Simulation summary

Crystal, Space group, Case, Method, Electron work function [eV]
La₂Sn₅(171) slab, "Cmmm, #65", "outermost layer La₂Sn₅, subsurface La₂Sn₅", r²SCAN, 3.5
FeCo₂Ge₂(100) slab, "Pmma, #51", "outermost layer CoGe₂, subsurface FeCo", r²SCAN, 4.5